First-principles data

Calculations on a neutral vacancy on the Se sublattice (V_Se) in AuGaSe₂ [P4₂/m] (32-atom host supercell, chemical potentials taken from the elemental phases) with r²SCAN yield a formation enthalpy of 1.73 eV.

Calculations on a neutral vacancy on the La sublattice (V_La) in double perovskite MgLa₂GeO₆ (30-atom host supercell) with r²SCAN yield a net spin magnetic moment per cell of 3 Bohr magnetons and a largest single-site spin moment (m_max) of 0.549 Bohr magnetons.

With HSE06, we obtain for a (110)-oriented OsSbTe surface [P2₁/c] (8.9 Å thick film) a calculated bandgap energy of 0.00 eV.

With LDA, we obtain for Ba₆RhSb₂ [P31m] a N(E) within ~0.4 eV of EF of 0.855 states/eV per atom.

Calculations on an atomically thin sheet of Sn₂Ge₂S₃Se₅ [Pm] (number of layers: 1) with rVV10 (remark: doubtful) yield an electron affinity χ of 5.92 eV.

With LDA, we obtain for a (110)-oriented MgYScAl surface [F4̄3m] (5.0 Å thick film) a N(E) within ~0.2 eV of EF of 1.785 states/eV per atom.

Calculations on K₂CdSnS₄ [I4̄] with r²SCAN yield a mean atomic volume of 28.8 Å3/atom.

Calculations on an atomically thin sheet of Hf₃ZrTiSe₉Cl (two widely spaced dopants) with HSE06 yield a work function Φ of 4.80 eV.